First-principles data

Within transition-state theory on r²SCAN+rVV10, Pd/GaN(101̄0) (single adatom, bare surface) (remark: this method missed its lab check on barriers) is found to have a per-path rate constant for hopping in the direction with the second-lowest barrier at 25 °C of 4.1 s⁻¹, a per-path rate constant for hopping in the direction with the second-lowest barrier at 100 °C of 930 s⁻¹, a per-path rate constant for hopping in the direction with the second-lowest barrier at 250 °C of 440000 s⁻¹ and a per-path rate constant for hopping in the direction with the second-lowest barrier at 400 °C of 1.4e+07 s⁻¹.
the gas-phase dissociation MoOCl → MoCl + O was studied in ωB97M-V//ωB97X-D3(BJ) (remark: not checked against measurements), where its bond dissociation energy at 0 K equals 6.05 eV.
An N atom (in H3N2Ru; bonded to 2 H, N and Ru) of the adsorbed product of the step O-Ru(C5H5)* + N2H4 → O-Ru(NHNH2)* + CpH (earlier: RuCp2 binds at O-H and loses Cp as CpH) on (101)-oriented α-cristobalite SiO₂ with a single-silanol surface concentration of 4.9 × 10¹⁴ cm⁻² (adsorption density 0.61 nm⁻²) was studied in r²SCAN+rVV10 (remark: the product may have lower forms), where its N-H bond distance equals 1.02 angstrom, its d(N–N) equals 1.42 angstrom, its N-Ru bond distance equals 2.03 angstrom and its vertical offset Δz from the highest non-H atom of the pre-adsorption surface equals 1.3 angstrom.
The reaction Ru(dmbd)(CO)3 → Ru(dmbd)(CO)2* + CO* (dissociative adsorption; dmbd = 2,3-dimethylbutadiene) on bare TiN film surface, (100) orientation (1.16 nm² supercell) was studied in r²SCAN+rVV10, where its net Bader charge of the reacting Ti atom at the saddle point equals 1.85 e, its net Bader charge of the reacting N atom at the saddle point equals -1.71 e, its net Bader charge of the reacting Ru atom at the saddle point equals 0.73 e and its net Bader charge of the reacting C atom at the saddle point equals 0.62 e.
the homogeneous gas reaction in which AlH(CH₃)₂ and Si₂H₆ swap ligands to yield AlH₂(CH₃) and CH₃SiH₂SiH₃ was studied in transition-state theory with Eckart tunneling on r²SCAN-D4//ωB97X-D3(BJ) (remark: not checked against measurements), where its log10 k_HPL at 100 °C (k in cm³/molecule/s) equals -26.1, its log10 k_HPL at 200 °C (k in cm³/molecule/s) equals -23.7, its log10 k_HPL at 300 °C (k in cm³/molecule/s) equals -22.1 and its log10 k_HPL at 400 °C (k in cm³/molecule/s) equals -21.0.
Within spin-polarized r²SCAN+rVV10 on geometries relaxed without spin, a wurtzite-phase Al₀.₆₇Sc₀.₃₃N(0001) layer between two platinum (111) contacts held at the same potential (8 cation planes thick, ordered alloy with zigzag chains of the rarer cation, fcc Pt strained to fit the film, abrupt single-domain model, with 1/3 N added for each outermost cation at its top interface, polarized toward the top interface) (remark: not checked against measurements; includes any change in the interface's reconstruction) is found to have an energy of the N-enriched interface relative to the stoichiometric one (N₂ reservoir at 0 K, no corrections) of 0.13 eV per N added.
Within rev-vdW-DF2, an adlayer of atomic H on Si-terminated CoSi2(111) (1.12 nm² cell) is found to have a Φ(θ = 21.5 nm⁻²) of 4.72 eV, an adsorbate Bader charge, averaged over the adlayer, at 21.5 adsorbates/nm² of -0.42 e, a Φ(θ = 23.3 nm⁻²) of 4.58 eV and an adsorbate Bader charge, averaged over the adlayer, at 23.3 adsorbates/nm² of -0.42 e.
the gas-phase reaction between Pt(CH₃)₂(CO)₂ and SiH₂ yielding the insertion product Pt(SiH₂CH₃)(CH₃)(CO)₂ was studied in PW6B95-D3(BJ)//ωB97X-D3(BJ) (remark: the same calculation in ωB97M-V missed its lab check on transition metals' reaction enthalpies), where its heat of reaction ΔH at 298 K equals -315.3 kJ/mol.
Within LAK on r²SCAN geometries, a Zn atom (bonded to 4 O; 2.59 Å from the defect) at interstitial H (charge -1; as a hydroxyl; nearest metals Ga at 2.3 Å, Zn at 2.4 Å, Zn at 2.5 Å, Zn at 2.6 Å and Zn at 2.6 Å) in amorphous In-Ga-Zn oxide (In:Ga:Zn = 1:3:6) (remark: such values missed their lab check; a learned potential made the glass; metals trap two of the electrons, and in HSE06 such forms are almost never as stable as charge +1; includes a lasting rearrangement of the glass) is found to have a ⁶⁷Zn quadrupole coupling constant (C_Q) of 21.4 MHz.
adsorbed Si₂H₆ on bare W(110) (molecular adsorbate, areal density 0.88 nm⁻²) was studied in r²SCAN+rVV10 (remark: partly dissociated, with a bond stretched by over 18%; at best metastable, as a reacted form is lower in r2SCAN+rVV10), where its surface preparation energy (distortion to the adsorption geometry) equals 0.29 eV, its adsorbate contribution to the deformation energy equals 4.37 eV, its interaction energy between the distorted adsorbate and distorted surface equals -10.09 eV and its non-local van der Waals contribution to the adsorption energy equals -0.52 eV.
a neutral O atom interacting with a neutral Os atom in vacuum (head-on impact, CM-frame energies, lowest electronic state obtained) was studied in scalar-relativistic Hartree-Fock (remark: not checked against measurements), where its minimum approach distance at an energy of 300 eV equals 0.681 angstrom, its minimum approach distance at an energy of 1000 eV equals 0.4831 angstrom and its minimum approach distance at an energy of 3000 eV equals 0.328 angstrom.
an isolated pair of neutral Ne and Cd atoms (lowest electronic state found) was studied in scalar-relativistic r²SCAN, where its highest occupied molecular orbital energy at a separation of 0.2 Å equals -5.65 eV, its highest occupied molecular orbital energy at a separation of 0.25 Å equals -5.47 eV, its highest occupied molecular orbital energy at a separation of 0.3 Å equals -5.38 eV, its highest occupied molecular orbital energy at a separation of 0.35 Å equals -5.29 eV, its highest occupied molecular orbital energy at a separation of 0.4 Å equals -4.76 eV and its highest occupied molecular orbital energy at a separation of 0.45 Å equals -4.79 eV.
Within ωB97M-V with measured sublimation enthalpies and rev-vdW-DF2's formation energy of the solid, the reaction 2 Ru(CO)5(g) + 3 SiH4(g) → Ru2Si3(s) + 10 CO(g) + 6 H2(g) (remark: this method missed its lab check) is found to have a reaction enthalpy at 298 K of -0.64 eV.
GaMe3 adsorbed on fluorinated monoclinic HfO2(001), with 7.6 bridging F per nm² (molecular adsorbate, areal density 0.95 nm⁻²) was studied in ωB97M-V//r²SCAN+rVV10 (remark: not checked against measurements; one of several forms of this termination; the surface is metastable, as it has a lower form), where its binding energy to the surface (negative if bound) equals -1.15 eV.
The reaction O-[C3H9Si]* + Hf(NMe2)4 → O-Hf(NMe2)3* + [C3H9Si]NMe2 (Hf(NMe2)4 = tetrakis(dimethylamido)hafnium) at a full inhibitor layer of (dimethylamino)trimethylsilane (bound by SiMe3(NMe2) + H* → SiC3H9* + C2H7N; 3.9 per nm²) on amorphous Ta₂O₅ film surface with an areal OH density of 4.7/nm² (supercell area 1.27 nm², p_gas = 10 Pa) was studied in transition-state theory on HSE06-D3(BJ)//r²SCAN+rVV10 (remark: not checked against measurements; from a constrained structure, not a true saddle; one patch of a glass that a learned potential made; the slab has a lower form; with estimated vibrations), where its Arrhenius activation energy at 250 °C, relative to the adsorbed state equals 3.51 eV, its decadic logarithm of the rate coefficient in s⁻¹ for reaction out of the adsorbed state at 250 °C equals -25.4 and its log10 of the reactive sticking probability at 250 °C equals -38.2.
the gas-phase reaction AlH(CH3)2 → Al(CH3) + CH4 was studied in PBE0-D3(BJ), where its ν_imag of the transition state (magnitude) equals 1319 cm^-1, its length of the breaking Al-C bond in the transition state equals 2.235 angstrom, its length of the breaking Al-H bond in the transition state equals 1.582 angstrom and its C-H separation at the saddle point for the nascent bond equals 1.707 angstrom.
the loss of one H atom from adsorbed NH₂N to the Mo(111) surface, leaving NHN* and H* was studied in rev-vdW-DF2, where its length of the breaking N-H bond in the transition state equals 1.35 angstrom, its imaginary frequency of the transition state (magnitude, rigid slab) equals 1248 cm^-1, its net charge on the adsorbate at the saddle point (Bader partitioning) equals -1.06 e and its E_ZPE(TS) − E_ZPE(IS) equals -0.21 eV.
gaseous Mo(NH2)6 was studied in PBE0-D3(BJ), where its r(Mo-N) between the central atom and the ligand equals 1.981 angstrom, its IAO atomic charge at the Mo centre equals 1.65 e and its Bader charge of the central Mo atom equals 2.59 e.
Within DFT-LDA, polar orthorhombic (Pca21) ZrO2 with Y on 6.25% of the cation sites, Sc on 6.25% of the cation sites and compensating vacancies on 3.12% of the O sites (stress-free, one quasi-random Zr28Y2Sc2O62 cell) (remark: a more distorted form of the stress-free polar phase is lower) is found to have an average low-frequency dielectric constant at constant strain of 30.2, a low-frequency dielectric constant along [100], the long axis, at constant strain of 21.5, a κ along b (static, fixed strain) of 26.4 and an εcc(0) at fixed strain, c being the polar axis of 42.5.
Within dielectric-dependent range-separated hybrid r²SCAN, substitutional Pt on the Se site in freestanding 1T-PtSe₂ monolayer (remark: such values missed their lab check) is found to have an acceptor level (0/1-) above Ev of 2.48 eV, an acceptor level (0/1-) below Ec of 0.00 eV and a (0/-1) charge transition level relative to the vacuum level of -3.97 eV.
Within ωB97X-D3(BJ), the gas-phase conversion of Ir(acac)(cod) to IrH₂(acac)(cod) via oxidative addition of H₂ (acac: acetylacetonate, cod: 1,5-cyclooctadiene) is found to have a cleaved H-H bond distance in the product of 2.05 angstrom, a product-state H–H bond order from Mayer analysis (bond broken in the reaction) of 0.03, a Ir-H distance (shorter new bond in the product) of 1.57 Å, a Ir-H Mayer bond order (shorter new bond in the product) of 0.88, a Ir-H distance (longer new bond in the product) of 1.60 Å and a Ir-H Mayer bond order (longer new bond in the product) of 0.90.
Within HSE06 hybrid DFT, interstitial Ta in 1T-HfS₂ (remark: a lower state may be missing; not converged with the cell's size; spin-orbit coupling matters here, and is left out; a less sure level; less sure for a partly filled d or f shell; an unsure finite-size correction; this method missed its lab check) is found to have a transition level (5+/4+) above Ev of 0.32 eV and a transition level (5+/4+) below Ec of 1.51 eV.
Within r2SCAN meta-GGA, oxygen vacancy in amorphous In–Ga–Zn–O (In:Ga:Zn = 2:1:1) (independent structural model 4 with 171 atoms) (remark: a learned potential made the glass; not checked against measurements; the RPA puts such levels lower in energy; corrected for the glass's own relaxation) is found to have an energy of the conduction band minimum relative to the (+2/0) transition level, between each charge state's most favourable site of -0.57 eV.
Within LAK on r²SCAN geometries, an O atom (bonded to 1 In and 2 Ga; 2.90 Å from the defect) at an O vacancy (charge +2; the missing O was bonded to 2 In and 1 Ga; nearest metals In at 2.1 Å, Ga at 2.5 Å, In at 2.6 Å, In at 3.2 Å and In at 3.3 Å) in a-InGaO (In:Ga = 1:1) (remark: such values missed their lab check; a learned potential made the glass; includes a lasting rearrangement of the glass) is found to have an electric quadrupole coupling constant C_Q of the O-17 nucleus of 5.07 MHz.